DFT results

Task: estimate the r²SCAN result for Pb3Ta4O13 (space group R3m).
Answer: volume 15 Å³ per atom

Task: estimate the r²SCAN result for the (210) surface of MgNiAs (space group Pnma).
Answer: adsorption energy of whole H2 in r2SCAN -0.14 eV

Task: estimate the r²SCAN result for the hydrogen interstitial (H_i) in Sn6InBiTe8 (space group P4/mmm, no. 123).
Answer: binding energy of one added H atom -0.84 eV, volume that one added H atom takes up 35.8 Å³ and change of the cell's net moment with one H atom added 0.00 μB

Q: What does r²SCAN give for Zn5InGaO8 (space group P2/m)?
A: The bulk modulus is 161 GPa.

Q: What does HSE06 give for Mg26SiTe27 (space group R3m, no. 160)?
A: The calculated band gap is 2.4 eV.

Q: What does r2SCAN+rVV10 give for Bi10Ti6La2Cs (space group Fmmm, no. 69)?
A: The mean surface energy of the equilibrium shape is 0.53 J/m², the share of the equilibrium shape on its main form of face is 55 %, the flatness of the equilibrium shape is 2.8, the elongation of the equilibrium shape is 1.01, the sphericity of the equilibrium shape is 0.78 and the formation energy of a 5 nm particle is -0.415 eV per atom.

Q: What does r²SCAN give for Sr2Si3O8 (space group P21/c, no. 14)?
A: The shear modulus is 36 GPa and the Young's modulus is 91 GPa.

Q: What does r2SCAN+U+rVV10 give for Cu2RuO5 (space group I4mm)?
A: The energy of formation is -0.8 eV per atom.

Task: estimate the G0W0 with spin-orbit coupling result for Ca3Cs4I10 (space group I4/mmm, no. 139).
Answer: calculated band gap 5.9 eV

Q: What does r²SCAN give for Ti2InLaSb2O12 (space group P312, no. 149)?
A: The energy of formation is -2.5 eV per atom.

Q: What does HSE06 give for sodium lutetium tetrafluoride (space group P3, no. 143)?
A: The calculated band gap is 9.7 eV.

Q: What does r2SCAN+D4 give for β′-diarsenic tritelluride (001)?
A: The ionization potential is 5.0 eV.

Q: What does r²SCAN give for Zn2PbBa4Ge3O14 (space group P21, no. 4) (element: O)?
A: The energy of a vacancy of O in a face is 1.34 eV.

Task: estimate the r2SCAN+rVV10 result for MnSn3O8 (space group P21/c).
Answer: shear modulus 105 GPa and Young's modulus 270 GPa

Task: estimate the r²SCAN result for Ir7Rh3Ni2Ta4 (113) (space group P-4m2, no. 115) (no spin).
Answer: surface energy 2.9 J/m²

Task: estimate the the study of a defect (r2SCAN, against HSE06's band edges) result for the hydrogen interstitial (H_i) in SnRbBr2Cl (space group Pnma, no. 62).
Answer: defect's formation energy in mid-gap, under the growth that favours it 0.92 eV

Task: estimate the r²SCAN result for Ru4WZrScLu (space group R3m, no. 160).
Answer: energy of formation -0.5 eV per atom

Q: What does r²SCAN give for Hf2Sc2Ba4O11 (space group I4/mmm, no. 139)?
A: The net moment is 0.0 μB per atom.

Q: What does r²SCAN give for Mg6Ti9N16 (space group P2/m)?
A: The shear modulus is 138 GPa and the Young's modulus is 337 GPa.

Q: What does r2SCAN+rVV10 give for Al2NaCsTe2S2 (space group C2/c, no. 15)?
A: The net moment is 0.0 μB per atom.

Q: What does r²SCAN give for Pr8CoV3O32As4 (space group Cm, no. 8) (remark: 4f moments left out)?
A: The net moment is 0.0 μB per atom.

Q: What does r²SCAN give for ordered W0.25Mo0.75N (010) (space group Cmc21, no. 36)?
A: The surface energy is 2.4 J/m².

Task: estimate the r2SCAN+U result for V3Ca3Sr2O13 (space group P21/m, no. 11).
Answer: calculated band gap 1.8 eV

Q: What does r²SCAN give for Sn2Sc6O (space group P-3m1, no. 164) (remark: the magnetic order is undecided)?
A: The net moment is 0.5 μB per atom.